Simulation summary

Task: estimate the r2SCAN+rVV10 result for the (010) face of BaHOBr (Pnma, #62) (t_film = 6.5 Å).
Answer: surface energy 0.5 J/m2

Q: What does PBEsol give for the (100) face of Sc2ZrIn (I-4m2, #119) (t_film = 4.3 Å)?
A: The density of states N(E) averaged over approximately EF ± 0.2 eV is 1.647 states/eV per atom.

Task: estimate the BEEF-vdW result for the (100) face of LaZnRhGe2 (I-4m2, #119) (t_film = 6.2 Å).
Answer: density of states N(E) averaged over approximately EF ± 0.2 eV 0.697 states/eV per atom

Task: estimate the HSEsol result for the (11-20) face of Ga5N2PAs2 (R3m, #160) (t_film = 7.3 Å).
Answer: electron affinity (EA) 4.0 eV

Task: estimate the PBEsol result for the (100) surface of CsCo2S2 (I4/mmm) (7.4 Å film).
Answer: electron work function 3.3 eV

Q: What does r2SCAN+SOC give for Be_Cu in wurtz-stannite MgCu2SiSe4 (1 in every 8 substituted) (remark: doubtful: it includes the strain energy of another functional's geometry)?
A: The substitution energy is 0.8 eV.

Q: What does rVV10 give for an atomically thin sheet of CuF3 (C2/m, #12) (thickness 1 layer)?
A: The net magnetic moment μ is 0.5 μB/atom.

Task: estimate the DD-RSH-CAM result for Bi_Cd in Ag2CdGeS4 (Pmn2_1, #31) (1 in every 4 substituted) (remark: doubtful).
Answer: calculated max. energy gap near EF 1.196 eV
In the lab, undoped Ag2CdGeS4 (orthorhombic, Pna2_1, Pna21) shows a band gap of 2.32 eV.

Task: estimate the r2SCAN result for V_Al^{0} (site 2 of 10) in AgAl5 (P3m1, #156) (48-atom simulation cell).
Answer: average displacement of first-nearest-neighbor atoms away from the defect site -0.041 angstrom and greatest distance moved by any host atom 0.181 angstrom

Task: estimate the r2SCAN result for Mo4AlSi3Ge4 (Imm2, #44).
Answer: mass per unit volume 7.568 g/cc, average nearest-neighbor distance 2.635 angstrom, lattice parameter along the a axis 4.611 angstrom, lattice parameter b 9.225 angstrom, length of lattice vector c 8.104 angstrom and mean bond length at the Al site for 10-fold coordination 2.691 angstrom

Task: estimate the r2SCAN result for Ga_Si in TiSiC2 (P6_3mc, #186) (1 in every 8 substituted).
Answer: lattice parameter along the a axis 3.260 angstrom, length of lattice vector c 10.26 angstrom, average distance from the impurity site to the 4 nearest atoms 2.042 angstrom and ΔV_atom/V_atom 0.875 %

Task: estimate the rSCAN result for BaMgGe (P4/nmm, #129).
Answer: density of states N(E) averaged over approximately EF ± 0.4 eV 0.122 states/eV per atom

Q: What does LDA give for the (11-20) face of BaTaRhO6 (P312, #149) (t_film = 7.9 Å)?
A: The electron affinity (EA) is 5.8 eV.

Task: estimate the HSE06 result for Ir_Rh in CuRhSiS4 (Imma, #74) (1 in every 4 substituted) (remark: doubtful: it includes the strain energy of another functional's geometry).
Answer: substitution energy 0.3 eV

Q: What does r2SCAN+rVV10 give for Mo4Te5S3 (Cm, #8)?
A: The mass per unit volume is 6.579 g/cc, the average nearest-neighbor distance is 2.536 angstrom, the lattice parameter along the a axis is 11.71 angstrom, the lattice parameter b is 6.784 angstrom, the length of lattice vector c is 8.244 angstrom and the conventional unit cell angle β is 120.5 °.

Q: What does MVS give for a sheet of GeSe (R-3m) (2 layers)?
A: The CBM effective mass is 0.31 m_e.

Task: estimate the r2SCAN result for Ti2Ni3Si4 (P-3m1).
Answer: calculated Eg 0.0 eV

Task: estimate the r2SCAN result for TlCuBiCl6 (C2).
Answer: net magnetic moment μ 0.1 μB/atom

Q: What does LDA give for the (100) surface of AgCu6 (Immm) (3.9 Å film)?
A: The density of states N(E) averaged over approximately EF ± 0.2 eV is 0.319 states/eV per atom.

Q: What does SCAN+rVV10 give for the (100) face of SrIr2Si2 (P4/nmm, #129) (t_film = 8.3 Å)?
A: The density of states N(E) averaged over approximately EF ± 0.2 eV is 0.564 states/eV per atom.

Task: estimate the PET-OMAD-S (machine-learned potential) result for RhAuCu2 (P4/mmm).
Answer: lowest zone-centre optic mode frequency (negative when imaginary) 82.01 cm-1

Task: estimate the r2SCAN result for Mg2Cd4Te3Se3 (P1).
Answer: formation energy -0.8 eV atom⁻¹

Task: estimate the PET-OMAD-S (machine-learned potential) result for the (110) surface of Ti2Ru (Cmcm) (8.9 Å film).
Answer: surface energy 2.5 J/m2

Task: estimate the LDA result for the (010) face of ScNiGe (Pnma, #62) (t_film = 6.1 Å).
Answer: electron work function 4.2 eV

Task: estimate the PBEsol result for the (100) face of Ag8In3 (C2/m, #12) (t_film = 4.5 Å).
Answer: electron work function 4.2 eV

Task: estimate the N12-SX result for the (110) surface of RaO (Fm-3m) (22.1 Å film) (remark: doubtful: the result may have an error that comes from the set-up or the analysis).
Answer: calculated Eg 1.7 eV

Q: What does PBEsol give for the (010) face of Pd5Zn6 (C2/m, #12) (t_film = 12.8 Å)?
A: The surface energy is 1.3 J/m2.

Task: estimate the HSE12s result for the (100) surface of ZrInTe (I4/mmm) (8.0 Å film).
Answer: electron work function 4.4 eV

Task: estimate the r2SCAN result for LaRh3In4 (Im-3m, #229).
Answer: formation energy 0.0 eV atom⁻¹

Q: What does r2SCAN give for a neutral C vacancy (site 2 of 3) in Hf6C5O (C2/m) (36-atom cell)?
A: The density of states N(E) averaged over approximately EF ± 0.4 eV is 0.197 states/eV per atom.

Q: What does r2SCAN+SOC give for Ta_Zr^{0} in ZrTa2N4 (Cmcm, #63) (42-atom simulation cell)?
A: The density of states N(E) averaged over approximately EF ± 0.4 eV is 0.297 states/eV per atom.

Q: What does SOGGA give for Mg4CeNdSi4 (I4/mmm, #139)?
A: The cell volume per atom is 20 A^3/atom.